DFT results

Calculations on SnTi2S6 (space group No. 164) with PBE+D3(BJ) yield an incompressibility of 41 GPa.

Calculations on TiGaCl6 (space group R3) with rVV10 yield an atomic volume of 24 Å^3/atom.

Calculations on Pb3ZrTi2O9 (space group No. 25) (+2% biaxial strain in the (001) plane) with HSE06 yield a calculated bandgap energy of 3.4 eV.

With r2SCAN, we obtain for CsCu2Cl3 (space group No. 63) (+1.6% biaxial strain in the (001) plane) (remark: doubtful) a hole conductivity effective mass (directional harmonic mean) of 4.225 m₀.